{"compound": "quartz (SiO₂)", "space_group": "No. 154", "system": "complex formed by a P dopant on a Si site and interstitial H, charge -1, spin 1/2, about C1 symmetry, nucleus: P with 1 H at 1.44 Å and 4 O at 1.67 to 1.77 Å, part of the defect and with the most spin", "method": "HSE06", "remark": "this charge is never the stable one; the isotropic part lacks core polarization", "weakest principal phosphorus-31 hyperfine coupling [MHz]": 2391, "intermediate-magnitude principal value of the ³¹P hyperfine tensor [MHz]": 2401, "³¹P A-tensor principal component of greatest magnitude [MHz]": 2847}
{"compound": "porous organosilicate glass (SiCOH) with two methyl groups to three Si (modelled as Si27C18O45H54)", "system": "one NH3 molecule, at one cell's lowest site, centred 2.71 Å from the nearest atom of the undisturbed glass, closest contact H to H 2.30 Å", "method": "r2SCAN+rVV10", "remark": "not checked against measurements; the glass is a bond-switching model", "solution energy E_sol (gas-phase reference, negative = bound) [eV]": -0.41, "ΔZPE of dissolution [eV]": 0.05}
{"compound": "bare RuO2(110)", "method": "r2SCAN+rVV10", "remark": "the slab's magnetism is unchecked; the slab's magnetism is probably much exaggerated", "electron work function [eV]": 5.68}
{"compound": "the gas-phase reaction Ti(OtBu)4 + HF → TiF(OtBu)3 + tBuOH", "method": "r2SCAN-D4//PBE0-D3(BJ)", "remark": "not checked against measurements; the reactants first form a complex; the barrier from the reactants' complex may be much higher", "Δ‡H (one step, 298 K, from separated reactants) [kJ mol⁻¹]": -35.1}
{"compound": "CH₃CH(CH₃)NCHCNCH(CH₃)CH₃ adsorbate on CoSi₂(111), Si-terminated", "method": "rev-vdW-DF2", "net Bader charge of the adsorbate [e]": -1.11, "change in work function due to adsorption of one adsorbate per 1.49 nm² [eV]": -1.19, "highest harmonic wavenumber of the adsorbate [cm-1]": 3042}
{"compound": "Mg-doped anatase TiO₂ with 1 Mg on the Ti sublattice and 2 H at interstitial sites per 16 f.u.", "system": "energetically preferred among sampled configurations, mechanically free", "method": "r2SCAN+rVV10", "remark": "this method missed its lab check; the rutile cell can't hold a distortion that may lower it; these methods wrongly put other TiO2 phases below rutile", "energy difference ΔE relative to the rutile structure [meV per formula unit]": 20.1}
{"compound": "bare Ru(0001)", "system": "reaction RuO4 → RuO3* + O* at a full inhibitor layer of acetic acid (bound by AcOH → C2H3O2* + ½ H2; 7.6 per nm²), less one molecule per cell,, 1.57 nm² cell, gas at 10 Pa", "method": "transition-state theory on optB88-vdW//r2SCAN+rVV10", "remark": "not checked against measurements; its electronic state is in doubt; the product can fall back, so it assumes a further step that takes 1 s; with estimated vibrations", "log10 of the net rate per site in s⁻¹ at 150 °C, for this reaction in the absence of competing ones": -4.8, "log10 of the net rate per site in s⁻¹ at 250 °C, for this reaction in the absence of competing ones": -3.8, "log10 of the net rate per site in s⁻¹ at 350 °C, for this reaction in the absence of competing ones": -3.1}
{"compound": "grain-boundary O in fcc Cu (Σ13 symmetric tilt, plane (510), axis [001])", "system": "interstitial impurity, 1.02 impurity atoms per nm²", "method": "LAK + Landauer transport", "remark": "the same calculation in r2SCAN missed its lab check on pure metals' clean boundaries; may not be converged", "increase in resistance-area product over the clean boundary [fΩ m²]": 0.118, "resistance–area product (RA) [fΩ m²]": 0.233, "R̄ [%]": 20.8, "G/A (Landauer) [×10¹⁵ S/m²]": 0.8912}
{"compound": "methylated silica glass (SiCOH) with equal numbers of methyl groups and Si atoms (simulation cell Si₂₂C₂₂O₃₃H₆₆)", "system": "one H2 molecule, saddle-point configuration at the limiting constriction of one cell, centered 1.32 Å from the nearest atom of the unperturbed glass matrix, minimum contact distance 2.02 Å (H to H)", "method": "r2SCAN+rVV10", "remark": "the glass is a bond-switching model", "net Bader charge on the molecule [e]": 0.00, "separation of the bonded atoms in the molecule [Å]": 0.742, "max. glass-atom displacement [Å]": 1.27, "glass strain energy [eV]": 0.22}
{"compound": "reaction Ni(iPr-dad)* → Ni* + iPr-dad* on Ni/Si-terminated NiSi(111)", "system": "iPr-dad: 1,4-diisopropyl-1,4-diazabutadiene", "method": "optB88-vdW//rev-vdW-DF2", "remark": "this method puts whole depositions too far uphill; the surface itself rearranges", "ΔrE for separately adsorbed species [eV]": -0.47}
{"compound": "an extra Rh atom in amorphous InGaZnO4", "system": "charge +3, Fermi level at mid-gap, mean over cells' lowest sites", "method": "r2SCAN", "remark": "not checked against measurements; a learned potential made the glass", "solution energy referenced to bulk Rh [eV]": -0.37, "E_sol vs. isolated Rh atom [eV]": -5.77}
{"compound": "vacancy-compensated Mn-doped HfO₂ in the antipolar Pbca structure, 6.25% Mn on cation sites, 3.12% V_O on O sites", "system": "fully relaxed, single Hf₃₀Mn₂O₆₂ SQS", "method": "r2SCAN+rVV10", "mean net Bader charge of Mn [e]": 1.50, "mean net Bader charge of Hf [e]": 2.72, "mean net Bader charge of O [e]": -1.37}